Ga6La (201) surface in P4/nbm; r²SCAN; work function: 4.1 eV
3R-WS2 in R3m; r²SCAN; electronic permittivity by r2SCAN: 10.61 [expt.: electronic permittivity = 6.8 (3R, along c, from reflectance at 0.83 um, at liquid-nitrogen temperature)]
AgCsS3Te in P21/c; r²SCAN+rVV10; bulk modulus: 20 GPa
AgInSn2Se2S4 in I41/amd, neutral Ag vacancy, Ag-rich; r²SCAN; formation energy: 1.2 eV
O3Si2Te (011) surface in P21; r²SCAN+rVV10; surface energy: 1.2 J/m²
Al3La5O18Ti3 in C2/m; HSE06; formation energy: -3.4 eV per atom
Al5Cu2Mn9 (001) surface in P4mm; r²SCAN; surface energy: 1.8 J/m²
BN3Sr3 in P4/mmm; r²SCAN; bulk modulus: 72 GPa